otherwise H-covered Si(001)-2×1, reaction SiH3* + H* → SiH2* + H2(g) (elimination from an adsorbed fragment; the group's H leaves with the other site's H) at the two atoms of one dimer (Si-SiH3 and Si-H), 2.36 nm² cell
functional: transition-state theory on HSE06-D3(BJ)//r2SCAN+rVV10
remark: not checked against measurements
log10 of the rate constant of crossing the barrier in s⁻¹ (400 °C): -5.5
log10 of the rate constant of crossing the barrier in s⁻¹ (600 °C): -0.9
log10 of the rate constant of crossing the barrier in s⁻¹ (800 °C): 2.1
log10 of the rate constant of crossing the barrier in s⁻¹ (1000 °C): 4.1

amorphous SiO2 with a surface OH density of 4.1 nm⁻², reaction O-H* + WF6 → O-WF5* + HF (first ligand exchange), 1.45 nm² cell
functional: transition-state theory on HSE06-D3(BJ)//r2SCAN+rVV10
remark: r2SCAN+rVV10 missed its lab check on barriers; one patch of a glass that a learned potential made; the products lie above the transition state
log10 of the rate constant of crossing the barrier in s⁻¹ (from the adsorbed state, 300 °C): 5.4
log10 of the rate constant of crossing the barrier in s⁻¹ (from the adsorbed state, 400 °C): 6.3